## RuB₂ (Pmmn), Nb_{Ru}, 1 in 8
r²SCAN results
substitution energy E_sub: -0.31 eV

## Ta₄Cr₇Mo (Cmm2), close pair
HISS results
density of states within about 0.4 eV of the Fermi energy: 0.518 states/eV per atom

## Ti4MoC4N (R-3m), neutral Ti-on-Mo antisite, 40-atom cell
r²SCAN results
mean outward NN displacement Δr around the defect: -0.013 Å
maximum host-atom displacement: 0.015 Å

## hexagonal YSi₂, Bi_{Si}, 1 in 16
r²SCAN results
density of states within about 0.4 eV of the Fermi energy: 0.473 states/eV per atom

## Sc₃ZnAl₃Ge₂(101̄0) slab (P6̄2m), 11.7 Å film
MACE-MPA-0 (machine-learned potential) results
E_surf: 1.17 J/m^2

## ordered Sr₂Sb₀.₅As₀.₅ (P4/mmm), Y_{Sr}, 1 in 16
WC results
remark: doubtful: it includes the strain energy of another functional's geometry
substitution energy E_sub: -0.18 eV

## MoPt₅(101̄0) slab (P6̄2m), 8.3 Å film
PBEsol results
density of states within about 0.2 eV of the Fermi energy: 1.201 states/eV per atom

## ZrF₄ (I4₁/amd), Sb_{Zr}, 1 in 8
r²SCAN results
total spin moment ms of the cell: 1 μB
maximum spin magnetic moment on a single atom: 0.265 μB